Calculated properties

- BaCu<sub>2</sub>P<sub>4</sub> (I4/mmm): HSE06 hybrid DFT lowest optical phonon at the zone centre (negative if imaginary) 69.27 cm⁻¹
- Rb<sub>3</sub>Sc<sub>2</sub>AlSb<sub>3</sub>H<sub>3</sub> (R3): WC mean electron effective mass 1.04 m_e
- Zr<sub>3</sub>In (P6<sub>3</sub>/mmc): rSCAN formation energy -0.28 eV/atom
- YAgOSe (R-3m): HSE06 hybrid DFT calculated band gap 1.58 eV
- GdRbS2 (R-3m): PBEsol+U+SOC net magnetic moment 1.74 μB/atom
- BiInO2S (P4mm): DFT (PBEsol) (remark: doubtful: two programs disagree under PBEsol) hole mass (harmonic mean over directions) 1.094 m_e
- BaCuF<sub>4</sub> (P4/mbm): WC (remark: doubtful: it includes the strain energy of another functional's geometry) formation energy -2.65 eV/atom
- ScHf<sub>4</sub>Cu (P4/mmm): r2SCAN+SOC formation energy -0.03 eV/atom
- Al3PAs2 (Imm2), at 8 GPa: r2SCAN meta-GGA longest distance from Al to its first shell of neighbours 2.388 Å, change in volume -7.967 %
- Au<sub>4</sub>Se<sub>4</sub>IBr<sub>3</sub> (P1): r2SCAN meta-GGA (remark: doubtful) hole mass (harmonic mean over directions) 1.351 m_e
- CaAlLaAg (P4mm): HSE06 hybrid DFT elastic constant C44 29.80 GPa, Poisson's ratio (Hill average) 0.265, longitudinal speed of sound in a polycrystal 3.910 km/s, transverse speed of sound in a polycrystal 2.210 km/s, elastic Debye temperature 244.0 K
- Ga2Al3As5 (R3m): r2SCAN0 calculated smallest direct gap 2.884 eV
- SiC (P3m1), -1.5% biaxial strain in the (11-20) plane: QSGW calculated smallest direct gap 4.233 eV; vs lab value: unstrained SiC (cubic, F-43m): smallest direct gap 6.0 eV (300 K)
- HgTl<sub>2</sub>F<sub>2</sub> (I4/mmm): DFT (PBEsol) (remark: doubtful) mean electronic relative permittivity 5.855, long-wavelength refractive index (mean over directions) 2.420
- LaRuGeN (P4/nmm): DFT (PBEsol) bulk modulus 145 GPa
- WRu<sub>3</sub>Si<sub>4</sub> (R3): HSE06 hybrid DFT volume 13.2 Å³/atom